Simulation summary

| crystal | symmetry | system | functional | remark | computed band gap [eV] |
|---|---|---|---|---|---|
| Hf6CN2 | P-31m | (11-20) surface, 8.3 Å film | DFT-r2SCAN | - | 0.0 |
| ytterbium oxysulfide | P-3m1 | - | M11 | 4f levels left out | 8.7 |
| TaGe | P213 | (001) surface, 10.2 Å film | HSE12 | - | 0.0 |
| SSe4Sn5(1 0 0) slab | C2/m | 6.0 Å film | DFT-HSE06 | - | 1.1 |
| SrCuMnGe2 | I-4m2 | - | HISS | - | 0.0 |
| CrIr3 | P63/mmc | - | DFT-r2SCAN | - | 0.0 |
| Zr4Mn | I4/m | (100) surface, 11.7 Å film | DFT-HSE06 | - | 0.0 |
| Pd3Ti4V(1 1 0) slab | P4/mmm | 6.1 Å film | DFT-r2SCAN | - | 0.0 |
| MoNiTi2(1 1 0) slab | P4/mmm | 4.4 Å film | DFT (LDA) | - | 0.0 |
| SrSnS2 | P21/m | (100) surface, 8.4 Å film | DFT-r2SCAN | - | 1.6 |
| Ba2Ca3Ag2 | C2/m | - | MS0 | - | 0.0 |
| C7Hf4Nb2Ta | Cm | - | LDA+SOC | - | 0.0 |
| Al3As2Ga2Sb3(11-20) slab | R3m | 8.4 Å film | DFT-r2SCAN | - | 1.1 |
| Ga3Ge2Sc3Zn | P-62m | - | DFT-HSE06 | - | 0.0 |
| Cu2Ir3 | R-3m | - | HSE12s | - | 0.0 |
| Al2CaIn2SrTe8 | P422 | - | DFT-HSE06 | - | 1.4 |
| SeSnTe(1 1 0) slab | C2/m | 3.8 Å film | DFT-PBEsol | - | 1.1 |
| CuLa2Sn6 | Amm2 | - | HISS | - | 0.0 |
| Ga6P5As | P31m | (10-10) surface, 17.4 Å film | DFT-HSE06 | - | 2.0 |
| HgP2 | P43212 | - | TM | - | 1.2 |
| SrSn2Se3 | Pmc21 | - | HISS | - | 0.9 |
| AsLaPd(11-20) slab | P63/mmc | 4.4 Å film | DFT-HSE06 | - | 1.2 |
| FrLi2As | - | (010) film, about 14 Å thick (on the ordered crystal's own axes) | DFT-HSE06 | - | 1.2 |
| Ti2CdAu | P21/m | - | DFT-PBEsol | - | 0.0 |
| Ba2Pt3Zn6 | P-62m | - | DFT-HSE06 | - | 0.0 |
| ilmenite nickel titanate(11-20) slab | - | 5.0 Å film | HISS | not the ground state | 4.3 |
| N4ScZr3 | Pm-3m | - | N12 | - | 0.0 |
| Hf4VGa3 | I4/mcm | (101) surface, 11.6 Å film | DFT-HSE06 | - | 0.0 |
| Fe5CoNi4 | P4/mmm | - | HSE12s | - | 0.0 |
| CoSb2F12 | P-1 | sheet, 1 layer | DFT-r2SCAN | - | 2.0 |
| Hf2NiPtSi2(11-20) slab | R3m | 4.2 Å film | DFT-r2SCAN | - | 0.2 |
| RhIn2 | I4/mcm | - | DFT-HSE06 | - | 0.0 |